Simulation summary

formula, symmetry, case, theory, result
FeCo4Ni3, R3m, "(11-20) surface, 6.1 Å film", GAM, net magnetic moment μ 1.5 Bohr magnetons per atom
Zr2AuAl2, P4/mbm, -, r²SCAN+SOC, theoretical electronic band gap 0.0 eV
alpha-ZrI2, P21/m, "atomically thin sheet, 4 layers", r²SCAN+D3(BJ), conduction band minimum below the vacuum level 3.8 eV
Ti4MoNi, P4/mmm, "(110) surface, 4.4 Å film", DFT (PBEsol), "near-Fermi-level density of states (DOS, window half-width ≈ 0.2 eV) 1.365 states/eV per atom"